Computed values

YInTe2Cl2, two-dimensional (2D) nanosheet / HSE06@PBE / calculated smallest direct gap 2.681 eV
sodium disulfide [P63/mmc], at 6 GPa / HSE06@PBE / calculated band gap 2.46 eV